formula	space group	system	functional	result
AlB2	P6/mmm, hexagonal	-1.2% uniaxial strain parallel to [11-20]	SCAN	density of states within about 0.2 eV of the Fermi level 0.122 states/eV per atom; energy relative to the unstrained cell 2.510 meV/atom; uniaxial stress, positive in tension -7.107 GPa
CoPdP	P4/nmm, tetragonal	-	HSE06	density of states within about 0.2 eV of the Fermi level 0.166 states/eV per atom
Hf2Zr3N4	P-3m1, trigonal	-	vdW-DF-cx	density of states within about 0.2 eV of the Fermi level 0.503 states/eV per atom
Sc2NiTl	P4/mmm, tetragonal	-	AM05	density of states within about 0.2 eV of the Fermi level 0.635 states/eV per atom; mean Fermi velocity 4.456 10⁵ m/s
Si4GeSn3	Pmm2, orthorhombic	at 1 gigapascals	LDA	density of states within about 0.2 eV of the Fermi level 0.043 states/eV per atom
In2S	Cmcm	-1.5% biaxial strain in the (001) plane	optB86b-vdW	density of states within about 0.2 eV of the Fermi level 0.227 states/eV per atom
1T-VS2	-	-	LDA (VWN)	density of states within about 0.2 eV of the Fermi level 0.848 states/eV per atom; mean Fermi velocity 2.655 10⁵ m/s; largest spin moment on one atom 0.000 μB
ScZrP	P4/nmm, tetragonal	-	HSE06	density of states within about 0.2 eV of the Fermi level 0.692 states/eV per atom
Sc4NSe3	Cmmm, orthorhombic	-	TM	density of states within about 0.2 eV of the Fermi level 0.398 states/eV per atom
La2NiZn	Amm2, orthorhombic	-	AM05	density of states within about 0.2 eV of the Fermi level 1.095 states/eV per atom; mean Fermi velocity 2.404 10⁵ m/s
Ga4AlN2As3	R3m	-	r²SCAN+SOC	density of states within about 0.2 eV of the Fermi level 0.054 states/eV per atom
Sn3C	Imm2, orthorhombic	-	mBEEF	density of states within about 0.2 eV of the Fermi level 0.226 states/eV per atom